Crystal; Symmetry; Functional; V/N [Å³/atom]
Na2Sr3LaCuZn4Si5; P6_3mc, no. 186; r2SCAN+rVV10; 22.3